Calculated properties

1. Hg₂InBr(061) (space group Cmcm, #63): r²SCAN+rVV10 (remark: perhaps lowered by a distortion) surface energy 0.35 J/m2
2. Sc₃Cu₂Ga(0001) (space group P3̄m1, #164): r²SCAN+rVV10 surface energy 1.61 J/m2
3. CaIrGa3 (space group Pm-3m), (100) surface: DFT (r2SCAN) surface energy 1.20 J/m2
4. BaGe₂O₅(001) (space group Cmce, #64): DFT (r2SCAN) surface energy 0.36 J/m2
5. Fe₂Nb₅VSe₂₀(101̄) (space group Pm, #6): r²SCAN+rVV10 surface energy 0.20 J/m2
6. CoNi7Si8 (space group P-1), (20-1) surface, no spin: DFT-PBEsol surface energy 2.20 J/m2
7. CsMoN2 (space group Pbcm), (102) surface: DFT (r2SCAN) surface energy 0.59 J/m2
8. Zr₂NbC₃(011̄2) (space group P3̄m1, #164): DFT (r2SCAN) surface energy 1.57 J/m2
9. Rb₃Pd₄F₁₂(100) (space group Im3̄m, #229): r²SCAN+rVV10 surface energy 0.50 J/m2
10. Pb₂O₃(101̄) (space group P2₁/c, #14): r²SCAN+rVV10 surface energy 0.72 J/m2
11. hexagonal OsB(303̄1): DFT (r2SCAN) surface energy 3.44 J/m2
12. ordered AgInSe₀.₅S₁.₅(110) (space group C2, #5): r²SCAN+rVV10 surface energy 0.52 J/m2
13. AuAsN₂(111) (space group I4̄2d, #122): DFT (r2SCAN) (remark: perhaps lowered by a distortion) surface energy 0.27 J/m2
14. Ca6Ag2Al (space group Immm), (011) surface: DFT (r2SCAN) surface energy 0.65 J/m2
15. Y₁₆Mo₁₅O₄₄(AsO₄) (space group P1̄, #2), (11̄0) surface: r²SCAN+U (remark: may be polar) surface energy 1.52 J/m2
16. BiSnO2Cl (space group Cmcm), (110) surface: r²SCAN+rVV10 surface energy 0.50 J/m2